DFT results

ωB97M-V//ωB97X-D3(BJ) run on gaseous TiCl4(NCMe), name: (acetonitrile)tetrachlorotitanium finished: Cl 3p share of the orbital emptied by vertical ionization = 98 %, root-mean-square radius of the orbital emptied by vertical ionization = 2.1 Å
ωB97M-V//ωB97X-D3(BJ) run on gaseous Cl2O, name: dichlorine monoxide finished: Cl 3p share of the orbital emptied by vertical ionization = 57 %, O 2p share of the orbital emptied by vertical ionization = 43 %, root-mean-square radius of the orbital emptied by vertical ionization = 1.6 Å
ωB97M-V//ωB97X-D3(BJ) run on gaseous HfCl4(OH2), name: aquatetrachlorohafnium finished: Cl 3p share of the orbital emptied by vertical ionization = 99 %, root-mean-square radius of the orbital emptied by vertical ionization = 2.2 Å
ωB97M-V//ωB97X-D3(BJ) run on gaseous AlCl3(PMe3), name: trichloro(trimethylphosphine)aluminium finished: Cl 3p share of the orbital emptied by vertical ionization = 44 %, P 3p share of the orbital emptied by vertical ionization = 34 %, C 2p share of the orbital emptied by vertical ionization = 7 %, H 1s share of the orbital emptied by vertical ionization = 6 %, P 3s share of the orbital emptied by vertical ionization = 5 %, root-mean-square radius of the orbital emptied by vertical ionization = 2.4 Å
ωB97M-V//ωB97X-D3(BJ) run on gaseous WFCl5, name: pentachlorofluorotungsten finished: Cl 3p share of the orbital emptied by vertical ionization = 100 %, root-mean-square radius of the orbital emptied by vertical ionization = 2.3 Å
ωB97M-V//ωB97X-D3(BJ) run on gaseous GeHMe2Cl, name: chlorodimethylgermane finished: Cl 3p share of the orbital emptied by vertical ionization = 48 %, C 2p share of the orbital emptied by vertical ionization = 38 %, Ge 4p share of the orbital emptied by vertical ionization = 6 %, root-mean-square radius of the orbital emptied by vertical ionization = 2.0 Å
ωB97M-V//ωB97X-D3(BJ) run on gaseous TiCl3(OSiH3), name: trichloro(siloxo)titanium finished: Cl 3p share of the orbital emptied by vertical ionization = 100 %, root-mean-square radius of the orbital emptied by vertical ionization = 2.3 Å
ωB97M-V//ωB97X-D3(BJ) run on gaseous B(SiCl3)Cl2, name: dichloro(trichlorosilyl)borane finished: Cl 3p share of the orbital emptied by vertical ionization = 69 %, B 2p share of the orbital emptied by vertical ionization = 10 %, Si 3p share of the orbital emptied by vertical ionization = 8 %, B 2s share of the orbital emptied by vertical ionization = 6 %, share of the orbital emptied by vertical ionization that lies outside the free atoms' occupied shells = 5 %, root-mean-square radius of the orbital emptied by vertical ionization = 2.3 Å